When P1 Rh1 Ti1 (F-43m, no. 216) is calculated with PBEsol, the m_e* is 0.56 m_e.